Simulation summary

According to vdW-DF2, an In_Cd center in silver cadmium tin selenide (Ag2CdSnSe4) [Pm, monoclinic] (1 in every 4 substituted) (remark: doubtful: it includes the strain energy of another functional's geometry) has a substitution energy of -0.4 eV.

At the r²SCAN level, the (11-20) surface of Zr3NbN4 [R-3m] (4.8 Å film) shows a mean distance to the nearest neighbour of 2.183 Å, a distance between the film's outermost nuclei of 3.084 Å and a shortest distance between two atoms of 2.147 Å.

According to MS1, Re substituting for Cu in Cu2O [Pn-3m] (1 in 16) (remark: doubtful: it includes the strain energy of another functional's geometry) has a substitution energy of 4.0 eV.

According to HSE, the (100) surface plane of calcium platinum germanide (CaPtGe) [Imm2, orthorhombic] (10.8 Å slab) has a work function of 3.6 eV.

According to HSE, a neutral La vacancy in La2AgSi3 [P-6m2] (24-atom cell, from the pure elements) (remark: doubtful: it includes the strain energy of another functional's geometry) has a formation energy of 5.0 eV.

At the DD-RSH-CAM level, scandium tantalum niobium oxide (Sc2TaNbO8) [P2, monoclinic] shows a median energy of the optical transitions of 10.14 eV.

At the GGA-PBEsol level, the (11-20) surface plane of Ru2CoNi intermetallic [R-3m, rhombohedral] (3.9 Å slab) shows a work function of 4.5 eV.

At the GGA-PBEsol level, a C_N center (site 4 of 6) in hafnium tantalum niobium nitride (Hf3Ta2NbN6) [P3m1, trigonal] (1 in every 24 substituted) shows a substitution energy of 1.5 eV.

According to r²SCAN, a neutral Si vacancy in NiSiP2 [P-4m2] (32-atom cell) has a density of states within about 0.4 eV of the Fermi level of 0.418 states/eV per atom.

According to SG4, a Lu_Y center in rock salt YN [Fm-3m, cubic] (1 in every 16 substituted) has a computed gap between filled and empty levels of 0.032 eV.

At the DFT-LDA level, a neutral V_N center (3-fold site) in NaHCN2 [Pbcm, orthorhombic] (simulation box of 40 atoms) shows a net spin moment of the cell of 1 μB and a largest spin moment on one atom of 0.416 μB.

According to optPBE-vdW, a neutral V_Mo center (next to 2 Mo and 6 Ru) in W3Mo3Ru7 intermetallic [R3m, rhombohedral] (52-atom host supercell, chemical potentials taken from the elemental phases) (remark: doubtful: it includes the strain energy of another functional's geometry) has a formation energy of 2.6 eV.